DFT results

hydroxylated α-Al2O3(0001), with 15.3 bridging OH per nm², reaction O-H* + Ge(NMe2)4 → O-Ge(NMe2)3* + HNMe2 (first ligand exchange), A_cell = 1.37 nm² by HSE06-D3(BJ)//r²SCAN+rVV10 → computed gap of the thin slab with its surface states (before the step) 5.60 eV, highest occupied level of the slab (before the step, relative to vacuum) -6.36 eV, lowest unoccupied level of the slab (before the step, relative to vacuum) -0.76 eV, computed gap of the thin slab with its surface states (after the step, with any gaseous product gone) 4.54 eV, highest occupied level of the slab (after the step, with any gaseous product gone, relative to vacuum) -5.29 eV, lowest unoccupied level of the slab (after the step, with any gaseous product gone, relative to vacuum) -0.75 eV
hydroxylated β-Ga2O3(010) with 5.8 terminal and 5.8 bridging OH per nm², etch step *Ga + *OH + HBr(g) → *Ga-Br + H2O(g) (HBr turning OH into H2O), A_cell = 1.37 nm² by HSE06-D3(BJ)//r²SCAN+rVV10 → computed gap of the thin slab with its surface states (before the step) 4.62 eV, highest occupied level of the slab (before the step, relative to vacuum) -7.80 eV, lowest unoccupied level of the slab (before the step, relative to vacuum) -3.18 eV, computed gap of the thin slab with its surface states (after the step, with any gaseous product gone) 3.69 eV, highest occupied level of the slab (after the step, with any gaseous product gone, relative to vacuum) -7.31 eV, lowest unoccupied level of the slab (after the step, with any gaseous product gone, relative to vacuum) -3.62 eV
(111) surface of germanium with every outermost atom terminated by a single hydrogen atom, etch step (*Ge)GeCl3 + Cl2(g) → *GeCl + GeCl4(g) (Cl2 breaking the last Ge-Ge back bond; once the site has reacted with 2 HCl), A_cell = 1.25 nm² by HSE06-D3(BJ)//r²SCAN+rVV10 (remark: its k-points omit Γ, so the gap may be too wide) → computed gap of the thin slab with its surface states (before the step) 1.43 eV, highest occupied level of the slab (before the step, relative to vacuum) -5.59 eV, lowest unoccupied level of the slab (before the step, relative to vacuum) -4.16 eV
β-Si3N4(0001) surface with 6.0 NH2 groups and 6.0 NH groups per nm², etch step (*N)Si(OH)3 + H2O(g) + H2O(g) → *NH + H2O(g) + Si(OH)4(g) (H2O breaking the last Si-N back bond, with a second H2O as the proton's relay; once the site has reacted with 2 H2O), A_cell = 1.50 nm² by HSE06-D3(BJ)//r²SCAN+rVV10 → computed gap of the thin slab with its surface states (before the step) 4.47 eV, highest occupied level of the slab (before the step, relative to vacuum) -5.23 eV, lowest unoccupied level of the slab (before the step, relative to vacuum) -0.76 eV, computed gap of the thin slab with its surface states (after the step, with any gaseous product gone) 4.17 eV, highest occupied level of the slab (after the step, with any gaseous product gone, relative to vacuum) -4.90 eV, lowest unoccupied level of the slab (after the step, with any gaseous product gone, relative to vacuum) -0.73 eV
OH-terminated α-cristobalite SiO2(101) with 4.9 OH nm⁻² as single silanols, reaction Ga-O-H* + LaCp3 → Ga-O-La(C5H5)2* + CpH (next cycle's ligand exchange; following O-H* + GaMe3 → O-GaMe2* + CH4 and then O-GaMe2* + H2O → O-GaMe(OH)* + CH4 and then O-GaMe(OH)* + H2O → O-Ga(OH)2* + CH4; the grafted Ga is bonded to one O and one OH of the surface), A_cell = 1.63 nm² by r²SCAN+rVV10 (remark: the reference surface relaxed to a lower form; the starting fragment isn't quite the equation's) → computed gap of the thin slab with its surface states (before the step) 6.08 eV, computed gap of the thin slab with its surface states (at the transition state) 3.32 eV, computed gap of the thin slab with its surface states (after the step, with any gaseous product gone) 3.81 eV
H-terminated Si(100)-(2×1) with one H per dimer atom, reaction Si-H* + Cu(hfac)(vtms) → Si-Cu(vtms)* + Hhfac (ligand exchange on a hydrogen-ended surface; vtms = vinyltrimethylsilane), A_cell = 1.18 nm² by HSE06-D3(BJ)//r²SCAN+rVV10 (remark: crowded by its periodic images; its k-points omit Γ, so the gap may be too wide) → computed gap of the thin slab with its surface states (at the transition state) 1.96 eV
hydroxylated monoclinic HfO2(-111), with 2.3 terminal OH, 2.3 bridging OH and 2.3 H2O per nm², reaction O-H* + AlCl3 → O-AlCl2* + HCl (first ligand exchange), A_cell = 1.31 nm² by HSE06-D3(BJ)//r²SCAN+rVV10 → computed gap of the thin slab with its surface states (before the step) 5.85 eV, highest occupied level of the slab (before the step, relative to vacuum) -7.28 eV, lowest unoccupied level of the slab (before the step, relative to vacuum) -1.43 eV
clean (11-20) surface of AlN, neutral Sb atom on N's site, A_cell = 1.07 nm² by HSE06-D3(BJ)//r²SCAN+rVV10 (remark: includes a rearrangement of the surface; its k-points omit Γ, so the gap may be too wide) → computed gap of the thin slab with its surface states (with Sb in the third atomic layer) 3.15 eV, highest occupied level of the slab (with Sb in the third atomic layer, relative to vacuum) -5.13 eV, lowest unoccupied level of the slab (with Sb in the third atomic layer, relative to vacuum) -1.98 eV, computed gap of the thin slab with its surface states (with Sb in the fourth atomic layer) 3.17 eV, highest occupied level of the slab (with Sb in the fourth atomic layer, relative to vacuum) -5.00 eV, lowest unoccupied level of the slab (with Sb in the fourth atomic layer, relative to vacuum) -1.82 eV
amorphous InGaZnO4 with a surface OH density of 6.9 nm⁻², reaction O-H* + ZnMe2 → O-ZnMe* + CH4 (first ligand exchange), A_cell = 1.16 nm² by HSE06-D3(BJ)//r²SCAN+rVV10 (remark: one patch of a glass that a learned potential made) → computed gap of the thin slab with its surface states (before the step) 3.01 eV, highest occupied level of the slab (before the step, relative to vacuum) -6.69 eV, lowest unoccupied level of the slab (before the step, relative to vacuum) -3.68 eV, computed gap of the thin slab with its surface states (at the transition state) 2.98 eV, computed gap of the thin slab with its surface states (after the step, with any gaseous product gone) 2.94 eV, highest occupied level of the slab (after the step, with any gaseous product gone, relative to vacuum) -6.62 eV
Al0.5Ga0.5N(0001) otherwise covered with H, reaction CH3* + H* → CH4(g) (recombinative desorption) at two neighbouring top atoms (Ga-CH3 and Ga-H), H on 75% of the outermost-layer atoms, 1.02 nm² cell by HSE06-D3(BJ)//r²SCAN+rVV10 (remark: its k-points omit Γ, so the gap may be too wide; one random arrangement of the alloy) → computed gap of the thin slab with its surface states (before the step) 4.48 eV, highest occupied level of the slab (before the step, relative to vacuum) -8.05 eV, lowest unoccupied level of the slab (before the step, relative to vacuum) -3.57 eV, computed gap of the thin slab with its surface states (at the transition state) 2.15 eV, computed gap of the thin slab with its surface states (after the step, with any gaseous product gone) 1.98 eV, highest occupied level of the slab (after the step, with any gaseous product gone, relative to vacuum) -5.88 eV
diamond(111) fully capped with H (one H per top C, 1.0 ML), etch step (*C)3CH + CF3(g) → (*C)3C• + CHF3(g) (CF3• taking H), A_cell = 0.88 nm² by HSE06-D3(BJ)//r²SCAN+rVV10 (remark: its k-points omit Γ, so the gap may be too wide) → computed gap of the thin slab with its surface states (before the step) 3.75 eV, highest occupied level of the slab (before the step, relative to vacuum) -4.41 eV, lowest unoccupied level of the slab (before the step, relative to vacuum) -0.66 eV, computed gap of the thin slab with its surface states (at the transition state) 1.97 eV, computed gap of the thin slab with its surface states (after the step, with any gaseous product gone) 3.02 eV, highest occupied level of the slab (after the step, with any gaseous product gone, relative to vacuum) -4.52 eV
clean bixbyite-type Y2O3(111), etch step *Y + *OH + HF(g) → *Y-F + H2O(g) (HF turning OH into H2O; once the site has reacted with 1 HF), A_cell = 1.94 nm² by HSE06-D3(BJ)//r²SCAN+rVV10 → computed gap of the thin slab with its surface states (before the step) 4.37 eV, highest occupied level of the slab (before the step, relative to vacuum) -6.24 eV, lowest unoccupied level of the slab (before the step, relative to vacuum) -1.87 eV, computed gap of the thin slab with its surface states (at the transition state) 4.37 eV, computed gap of the thin slab with its surface states (after the step, with any gaseous product gone) 4.38 eV, highest occupied level of the slab (after the step, with any gaseous product gone, relative to vacuum) -6.40 eV